DFT results

Task: estimate the PBEsol on HSE06 geometries result for the Cl_O defect in baddeleyite (ZrO2) (charge 0, spin 1/2, on the O site with 3 Zr at a mean 2.09 Å, about C1 symmetry, nucleus: Zr with 7 O at 2.03 to 2.32 Å, 4.02 Å from the atom with the most spin) (remark: not checked against measurements).
Answer: quadrupole coupling eQVzz/h of ⁹¹Zr -27.0 MHz

Task: estimate the DD-PBE0 on HSE06 geometries result for V_O–V_Hf in monoclinic HfZrO4 (Pc) (polar orthorhombic phase, Hf and Zr in alternate (001) planes, charge -1, spin 1/2, on the O site with 2 Hf and 1 Zr at a mean 2.11 Å, about C1 symmetry, nucleus: Zr with 7 O at 2.10 to 2.25 Å, 2.1 Å from the atom with the most spin) (remark: this charge is never the stable one).
Answer: quadrupole coupling eQVzz/h of ⁹¹Zr -28.9 MHz and net spin on the atom (in its Voronoi cell) -0.007 electrons